According to rev-vdW-DF2, Sn2ZrTiS8 (P2/m) (remark: doubtful: it includes the strain energy of another functional's geometry) has a formation energy of -1.0 eV/atom.

According to r2SCAN meta-GGA, zinc telluride (I-4m2) (under +1.5% of biaxial strain in the (001) plane) has a calculated widest gap near the Fermi level of 1.774 eV and a calculated gap between filled and empty levels of 1.774 eV. Measurements on unstrained ZnTe (F-43m) find a band gap of 2.28 eV (298 K).

At the r2SCAN meta-GGA level, a (110)-oriented film of stannous selenide (about 11 Å thick, with S for the outermost Se) shows a calculated band gap of 0.0 eV.

At the HSE06 hybrid DFT level, SrPbZrTiO6 (I-4) (remark: doubtful: it includes the strain energy of another functional's geometry) shows an energy of mixing from Sr2ZrTiO6 and Pb2ZrTiO6 in the I4/m structure of -0.745 meV/atom.

According to DFT (PBE), In2PSb (R3m) has a density of states within about 0.4 eV of the Fermi level of 0.085 states/eV per atom.

According to DFT-LDA, a sheet of 3R-MoS2 (R3m) (3 layers) has a calculated band gap of 1.0 eV.

According to r2SCAN meta-GGA, a neutral V_N center (next to 6 Mo) in NbMo3N4 (P-6m2) (32-atom cell, from the pure elements) (remark: doubtful: it includes the strain energy of another functional's geometry) has a formation energy of 1.6 eV.

At the DFT (PBE) level, the (100) face of PdNiGe2 (Pmn21) (7.0 Å film) shows a work function of 4.5 eV.

At the DFT (PBE) level, a Cd_Li center in LiCaIrH6 (F-43m) (1 in 4) (remark: doubtful) shows a net spin moment of the cell of 0.298 μB and a largest spin moment on one atom of 0.075 μB.

According to DFT (PBEsol), Hf2Zr3NbN6 (P3m1) has a density of states within about 0.4 eV of the Fermi level of 0.283 states/eV per atom.

At the DFT (PBEsol) level, CaSn (Cmcm) shows a density of states within about 0.2 eV of the Fermi level of 0.511 states/eV per atom.

At the PBE+D3 level, the (100) face of Mg2SnSiN4 (I-4) (11.8 Å film) shows an electron affinity of 5.1 eV.